Calculated properties

Compound; Method; Remark; log10(k_1/s⁻¹), forward step, T = 200 °C; log10(k_1/s⁻¹), forward step, T = 300 °C; log10(k_1/s⁻¹), forward step, T = 400 °C; log10 of the reverse rate constant in s⁻¹ at 300 °C, per site at unit coverages; log10 γ at 300 °C, γ = reaction probability per gas-surface collision
*AlH(CH3)F → *AlH(CH3) + *F on the Al/Ru-terminated RuAl(110) facet; harmonic transition-state theory on rev-vdW-DF2; this method missed its lab check on barriers; 8.5; 9.5; 10.1; 13.1; 0.0